| compound | method | remark | interstitial O Em ∥ [1-10] [eV] | interstitial O Em ∥ [11-2] [eV] |
|---|---|---|---|---|
| O diffusion along the fcc Rh Σ3[1-10](111) STGB | r2SCAN | this method missed its lab check | 1.42 | 1.42 |